r2SCAN run on monoclinic Y4InSi in P21/m, #11 finished: zz component of the In electric-field-gradient tensor in its principal axis system = 6.87 ×10²¹ V/m², electric field gradient asymmetry η at the indium nucleus = 0.99, abs(CQ) for In = 128 MHz, highest NQR transition frequency for In = 19.6 MHz, zz component of the Si electric-field-gradient tensor in its principal axis system = 2.76 ×10²¹ V/m², electric field gradient asymmetry η at the silicon nucleus = 0.76